At the r2SCAN with half a core hole level, an O atom (neighbours Zn at 1.95 Å (which has 4 O), In at 2.11 Å (5 O), In at 2.18 Å (5 O), Zn at 2.21 Å (5 O); 2.82 Å from the defect) at an O vacancy (charge +2; the missing O was bonded to 1 In and 3 Zn; nearest metals Zn at 2.4 Å, Zn at 2.4 Å, Zn at 2.4 Å, In at 2.6 Å and Zn at 3.1 Å) in non-crystalline In–Ga–Zn oxide with [In]:[Ga]:[Zn] = 1:1:4 (broadening of 1 eV, energy axis shifted so the ZnO peak matches experiment) (remark: such values missed their lab check; a learned potential made the glass; includes a lasting rearrangement of the glass) shows an onset of the O K-edge absorption (where the cross-section reaches 0.25 Mb) of 531.11 eV, a centroid of the O K-edge absorption (over 528 to 548 eV) of 538.37 eV, a peak energy of the O K-edge absorption (1st of 4 peaks) of 533.9 eV, a peak energy of the O K-edge absorption (2nd of 4 peaks) of 537.5 eV, a peak energy of the O K-edge absorption (3rd of 4 peaks) of 543.8 eV and a peak energy of the O K-edge absorption (4th of 4 peaks) of 547.3 eV.